{"compound": "LiNbO3", "space_group": "P4/mbm", "method": "SCAN", "energy relative to the R3c structure [meV/atom]": 126.2}
{"compound": "BiAlO3", "space_group": "P4mm", "method": "r2SCAN", "remark": "doubtful: it includes the strain energy of another functional's geometry", "energy relative to the R3c structure [meV/atom]": 0.820}
{"compound": "LiTaO3 (lithium tantalate)", "space_group": "P4/mbm", "method": "PBE", "energy relative to the R3c structure [meV/atom]": 87.76}